| compound | case | method | remark | result |
|---|---|---|---|---|
| bare RuAl(110) surface | ordered monolayer of the sulfonic acid C18H38O3S (R-SO3H → RSO3* + ½ H2, R = octadecyl), 3.19 molecules/nm², 2 per cell | rev-vdW-DF2 | this kind of calculation missed its lab check; r2SCAN+rVV10's magnetism here may be an artefact | monolayer height, measured from the uncoated surface's highest atom to the molecules' highest atom with H omitted 16.1 Å |
| amorphous HfO2 on amorphous InGaZnO4 | O atom (bonded to 3 Hf at 2.00 to 2.21 Å; 1.8 Å from the defect's centre; 1.8 Å into the amorphous HfO2 from the interface) at an O vacancy (charge +2; 1.8 Å into the amorphous HfO2 from the interface) in a stack | PBEsol ΔSCF on HSE06 geometries | atoms' shifts narrowly missed their lab check; one small model of the interface | O 1s core-level shift (CLS) referenced to the same atom in the defect-free cell 0.89 eV; O 1s initial-state shift referenced to the same atom without the defect 0.90 eV; final-state (screening) contribution to the O 1s binding energy shift relative to the same atom in the defect-free structure -0.01 eV |
| amorphous In-Zn oxide (In:Zn = 5:1) | O atom (bonded to 4 In; 3.42 Å from the defect) at an O vacancy with one H 3.7 Å away (charge -1; as H on metal; the missing O was bonded to 3 In; the metals nearest to the vacant site are In at 1.9 Å, In at 2.0 Å, In at 2.4 Å, In at 2.7 Å and Zn at 4.0 Å) | DFT (r2SCAN) | such values missed their lab check; a learned potential made the glass; the structure isn't a minimum in HSE06; it may ionize in a larger cell; metals trap two of the electrons, and in HSE06 such forms are almost never as stable as charge +1 | ¹⁷O quadrupolar coupling constant C_Q 1.23 MHz; η (EFG) 0.89 |
| C_Se + C_Se (top–bottom nearest neighbors) in WSe₂ (2H, free-standing monolayer) | - | hybrid DFT (HSE06) | a lower bound, as the guest's own compounds aren't counted; not checked against measurements | zero-charge formation energy under tungsten-rich conditions, with carbon from graphite 4.44 eV; zero-charge formation energy under selenium-rich conditions, with carbon from graphite 6.38 eV |